Q: What does r2SCAN give for Sn2PtSrGe (I4mm)?
A: The field gradient Vzz (Pt) is -9.20 ×10²¹ V/m² and the field gradient's asymmetry (Pt) is 0.00.

Q: What does r2SCAN give for Au2SrBaP2 (P-3m1)?
A: The field gradient Vzz (Au) is 55.1 ×10²¹ V/m², the field gradient's asymmetry (Au) is 0.00, the quadrupole coupling size (Au) is 728 MHz and the highest NQR line (Au) is 364 MHz.

Task: estimate the r2SCAN result for Sn4Ir2Ba3 (C2/m).
Answer: field gradient Vzz (Ir) 10.9 ×10²¹ V/m², field gradient's asymmetry (Ir) 0.05, quadrupole coupling size (Ir) 215 MHz and highest NQR line (Ir) 107 MHz

Task: estimate the r2SCAN result for ZnIrGe2 (Cmcm).
Answer: field gradient Vzz (Ir) 9.29 ×10²¹ V/m², field gradient's asymmetry (Ir) 0.80, quadrupole coupling size (Ir) 183 MHz and highest NQR line (Ir) 101 MHz

Q: What does r2SCAN give for NiIrAu (P4/nmm)?
A: The field gradient Vzz (Ir) is 0.90 ×10²¹ V/m² and the field gradient's asymmetry (Ir) is 0.00.

Q: What does r2SCAN give for Ga2AuLa (Cmcm)?
A: The field gradient Vzz (Au) is 2.41 ×10²¹ V/m² and the field gradient's asymmetry (Au) is 0.71.

Task: estimate the r2SCAN result for Ir2CaO6 (P-31m).
Answer: field gradient Vzz (Ir) 6.53 ×10²¹ V/m² and field gradient's asymmetry (Ir) 0.48

Q: What does r2SCAN give for Sn4CuIr (I41/amd)?
A: The field gradient Vzz (Ir) is -1.35 ×10²¹ V/m², the field gradient's asymmetry (Ir) is 0.00, the quadrupole coupling size (Ir) is 26.6 MHz and the highest NQR line (Ir) is 13.3 MHz.

Task: estimate the r2SCAN result for Au8GeSb2 (C2/m).
Answer: field gradient Vzz (Ge) 1.86 ×10²¹ V/m²

Q: What does r2SCAN+rVV10 give for Hg(NH2)Cl (Pmma)?
A: The field gradient Vzz (Hg) is -72.4 ×10²¹ V/m², the field gradient's asymmetry (Hg) is 0.02, the quadrupole coupling size (Hg) is 678 MHz, the highest NQR line (Hg) is 339 MHz and the field gradient's asymmetry (N) is 0.90.

Task: estimate the r2SCAN result for Al2GaIrSc3Ge2 (Amm2).
Answer: field gradient Vzz (Ir) -4.38 ×10²¹ V/m², field gradient's asymmetry (Ir) 0.68, quadrupole coupling size (Ir) 86.4 MHz and highest NQR line (Ir) 46.4 MHz

Task: estimate the r2SCAN result for IrBa3O6 (C2/m).
Answer: field gradient Vzz (Ir) -1.76 ×10²¹ V/m², field gradient's asymmetry (Ir) 0.67, quadrupole coupling size (Ir) 34.7 MHz and highest NQR line (Ir) 18.6 MHz

Q: What does r2SCAN+rVV10 give for Hg3Po2Br2 (I213)?
A: The field gradient Vzz (Hg) is -46.2 ×10²¹ V/m², the field gradient's asymmetry (Hg) is 0.25, the quadrupole coupling size (Hg) is 433 MHz and the highest NQR line (Hg) is 219 MHz.

Q: What does r2SCAN+rVV10 give for AuTeCl (P21/c)?
A: The field gradient Vzz (Au) is 18.9 ×10²¹ V/m², the field gradient's asymmetry (Au) is 0.15, the quadrupole coupling size (Au) is 250 MHz and the highest NQR line (Au) is 126 MHz.

Task: estimate the r2SCAN result for BiAu2Ag5 (Immm).
Answer: field gradient Vzz (Au) 3.07 ×10²¹ V/m², field gradient's asymmetry (Au) 0.90, quadrupole coupling size (Au) 40.6 MHz and highest NQR line (Au) 22.9 MHz

Task: estimate the r2SCAN result for AuPd8Ca3 (R3m).
Answer: field gradient Vzz (Au) -2.31 ×10²¹ V/m², field gradient's asymmetry (Au) 0.00, quadrupole coupling size (Au) 30.5 MHz and highest NQR line (Au) 15.3 MHz